Calculated properties

crystal & symmetry & method & remark & result & measured \\
\hline
Ca4SiP4 & P-43n & DFT (r2SCAN) & - & rate of change of the band gap with pressure -26.3 meV/GPa; calculated ∂E_g/∂(ln V) 1.61 eV; calculated V(∂E_g^dir/∂V) 1.61 eV; bulk modulus 61.3 GPa & - \\
P2O3 (diphosphorus trioxide) & P21, monoclinic & r2SCAN+rVV10 & - & rate of change of the band gap with pressure -162 meV/GPa; calculated ∂E_g/∂(ln V) 3.04 eV; calculated V(∂E_g^dir/∂V) 4.08 eV; bulk modulus 18.7 GPa & - \\
C5H6CoO4 & P2/c, monoclinic & r2SCAN+rVV10 & - & rate of change of the band gap with pressure -44.4 meV/GPa; calculated ∂E_g/∂(ln V) 0.73 eV; calculated V(∂E_g^dir/∂V) 0.75 eV; relative change in magnetic moment per unit volumetric strain, (dM/M)/(dV/V) 0.07; bulk modulus 16.5 GPa & - \\
Bi2GeO5 & C2/c, monoclinic & DFT (r2SCAN) & - & rate of change of the band gap with pressure 56.1 meV/GPa; calculated ∂E_g/∂(ln V) -2.75 eV; bulk modulus 49.0 GPa & - \\
K(H2SeO3)(HSeO3) & P21/c, monoclinic & r2SCAN+rVV10 & - & rate of change of the band gap with pressure -35.9 meV/GPa; calculated ∂E_g/∂(ln V) 0.78 eV; calculated V(∂E_g^dir/∂V) 0.51 eV; bulk modulus 21.8 GPa & - \\
C3H11NO7P2Zn & P-1, triclinic & r2SCAN+rVV10 & - & rate of change of the band gap with pressure 108 meV/GPa; calculated ∂E_g/∂(ln V) -3.18 eV; calculated V(∂E_g^dir/∂V) -3.18 eV; bulk modulus 29.5 GPa & - \\
rutile ZnF2 & P42/mnm & DFT (r2SCAN) & - & rate of change of the band gap with pressure 5.0 meV/GPa; calculated ∂E_g/∂(ln V) -0.58 eV; calculated V(∂E_g^dir/∂V) -0.58 eV; bulk modulus 116 GPa & bulk modulus = 105.2 GPa (adiabatic) \\
skutterudite Sn3Ir2Se3 & R-3, rhombohedral & DFT (r2SCAN) & - & rate of change of the band gap with pressure 22.1 meV/GPa; calculated ∂E_g/∂(ln V) -2.30 eV; calculated V(∂E_g^dir/∂V) -2.30 eV; bulk modulus 104 GPa & - \\
CuAlCl4 (cuprous aluminum chloride) & P-42c, tetragonal & DFT (r2SCAN) & - & rate of change of the band gap with pressure 133 meV/GPa; calculated ∂E_g/∂(ln V) -1.79 eV; calculated V(∂E_g^dir/∂V) -2.06 eV; bulk modulus 13.5 GPa & - \\
Ti3VO8 & C222, orthorhombic & r2SCAN+U & - & rate of change of the band gap with pressure -9.2 meV/GPa; calculated ∂E_g/∂(ln V) 1.30 eV; calculated V(∂E_g^dir/∂V) 1.66 eV; relative change in magnetic moment per unit volumetric strain, (dM/M)/(dV/V) 0.35; bulk modulus 141 GPa & - \\
MgB4 (magnesium tetraboride) & Pnma, orthorhombic & DFT (r2SCAN) & - & rate of change of the band gap with pressure 3.3 meV/GPa; calculated ∂E_g/∂(ln V) -0.53 eV; calculated V(∂E_g^dir/∂V) -2.53 eV; bulk modulus 162 GPa & - \\
Ag2SnSe3 & Fdd2, orthorhombic & r2SCAN+rVV10 & - & rate of change of the band gap with pressure 2.4 meV/GPa; calculated ∂E_g/∂(ln V) -0.10 eV; bulk modulus 39.7 GPa & - \\
B1 yttrium mononitride & - & DFT (r2SCAN) & - & rate of change of the band gap with pressure -9.8 meV/GPa; calculated ∂E_g/∂(ln V) 1.67 eV; calculated V(∂E_g^dir/∂V) 2.51 eV; bulk modulus 170 GPa & - \\
Ni3P2Se8 & P-3m1 & r2SCAN+rVV10 & - & rate of change of the band gap with pressure -222 meV/GPa; calculated ∂E_g/∂(ln V) 4.54 eV; calculated V(∂E_g^dir/∂V) 3.69 eV; bulk modulus 20.4 GPa & - \\
InGeF3 & P21/m, monoclinic & r2SCAN+rVV10 & - & rate of change of the band gap with pressure -384 meV/GPa; calculated ∂E_g/∂(ln V) 5.95 eV; calculated V(∂E_g^dir/∂V) 5.37 eV; bulk modulus 15.5 GPa & - \\
Sr2CoWO6 & C2/m & r2SCAN+U & - & rate of change of the band gap with pressure -25.3 meV/GPa; calculated ∂E_g/∂(ln V) 3.78 eV; calculated V(∂E_g^dir/∂V) 3.17 eV; relative change in magnetic moment per unit volumetric strain, (dM/M)/(dV/V) 0.00; bulk modulus 149 GPa & - \\
Rb4P2S6·6H2O & P21/c, monoclinic & DFT (r2SCAN) & - & rate of change of the band gap with pressure 137 meV/GPa; calculated ∂E_g/∂(ln V) -2.33 eV; calculated V(∂E_g^dir/∂V) -2.40 eV; bulk modulus 17.0 GPa & - \\
cubic KClO4 & F-43m & DFT (r2SCAN) & - & rate of change of the band gap with pressure 86.4 meV/GPa; calculated ∂E_g/∂(ln V) -1.57 eV; calculated V(∂E_g^dir/∂V) -1.59 eV; bulk modulus 18.2 GPa & KClO4 (Pnma): bulk modulus = 19.3 GPa \\
ZnIn2Se2S2 & C2, monoclinic & r2SCAN+rVV10 & - & rate of change of the band gap with pressure 24.1 meV/GPa; calculated ∂E_g/∂(ln V) -0.96 eV; calculated V(∂E_g^dir/∂V) -0.96 eV; bulk modulus 39.8 GPa & - \\
ZnTaNbO6 & P21212, orthorhombic & DFT (r2SCAN) & - & rate of change of the band gap with pressure -10.0 meV/GPa; calculated ∂E_g/∂(ln V) 1.61 eV; calculated V(∂E_g^dir/∂V) 1.29 eV; bulk modulus 161 GPa & - \\
AgPS3 & C2/m & DFT (r2SCAN) & - & rate of change of the band gap with pressure 13.7 meV/GPa; calculated ∂E_g/∂(ln V) -0.19 eV; calculated V(∂E_g^dir/∂V) 0.39 eV; bulk modulus 13.8 GPa & - \\
Pr2Fe2O3S2 & I4/mmm, tetragonal & DFT (r2SCAN) & 4f levels left out; 4f moments left out & rate of change of the band gap with pressure -3.0 meV/GPa; calculated ∂E_g/∂(ln V) 0.27 eV; calculated V(∂E_g^dir/∂V) 0.23 eV; relative change in magnetic moment per unit volumetric strain, (dM/M)/(dV/V) 0.12; bulk modulus 89.6 GPa & - \\
Cs2V5O13 & I4mm & r2SCAN+U & - & rate of change of the band gap with pressure -33.7 meV/GPa; calculated ∂E_g/∂(ln V) 0.54 eV; calculated V(∂E_g^dir/∂V) 0.46 eV; relative change in magnetic moment per unit volumetric strain, (dM/M)/(dV/V) 0.09; bulk modulus 16.0 GPa & - \\
wurtzite GaN & P63mc & DFT (r2SCAN) & - & rate of change of the band gap with pressure 35.3 meV/GPa; calculated ∂E_g/∂(ln V) -6.95 eV; calculated V(∂E_g^dir/∂V) -6.95 eV; bulk modulus 197 GPa & pressure slope of the gap = 42 meV/GPa, bulk modulus = 204 GPa (wurtzite) \\